Calculated properties

- t-phase ZrO2 (P42/nmc) doped with 3.12% Nb (cation-site basis) and 1.56% N (anion-site basis), stress-free, one quasi-random Zr31NbO63N cell: r2SCAN+rVV10 mean Bader charge of Nb 2.72 e, mean Bader charge of Zr 2.70 e, mean Bader charge of O -1.35 e, mean Bader charge of N -1.55 e